When BaIn2La2Se7 (Pbam, orthorhombic) (geometry: r2SCAN-rVV10) is calculated with r²SCAN+rVV10 with independent particles and HSE06's gap, where absorption reaches 1 per μm, the calculated Eg^opt is 1.90 eV.